Ru deposition on the (10-11) face of Ru via thermal ALD half-cycles of Ru(acac)3 and HCOOH, doses: 10 Pa for 2 s then 100 Pa for 10 s, with 5 s purges, acac: acetylacetonate | a mean-field microkinetic model on rev-vdW-DF2 (worse than guessing on published processes) (remark: this model missed its lab check; the precursor already loosens a ligand as it lands; the model has no sink for the precursor's carbon, so any that stays limits growth; rests on which adsorbates are assumed to crowd each other; the precursor may go on decomposing, so the real window may end far lower; the film may be impure) | minimum temperature of the ALD window, scanned from 50 to 400 °C: 325 °C
thermal ALD of Rh on Rh(211) from Rh(EtCp)(chd), then O2, doses: 10 Pa for 2 s then 100 Pa for 10 s, with 5 s purges, chd: 1,3-cyclohexadiene | a mean-field microkinetic model on r2SCAN+rVV10//rev-vdW-DF2 (worse than guessing on published processes) (remark: this model missed its lab check; every site acts as a step edge in the model; the precursor already loosens a ligand as it lands; the model has no sink for the precursor's carbon, so any that stays limits growth; crowding rests on a rough rule; saturation is unsure, as dense layers rebuild the surface; the slab's lower magnetic state isn't used) | minimum temperature of the ALD window, scanned from 50 to 400 °C: 200 °C